Calculations on single Y atom on suspended h-BN monolayer with a tetravacancy centred on one N whose 6 edge atoms are substituted by O with RPBE on r²SCAN+rVV10 geometries (remark: not checked against measurements; leaving the opening costs more) yield a barrier to pass through the sheet from where it lands of 0.25 eV.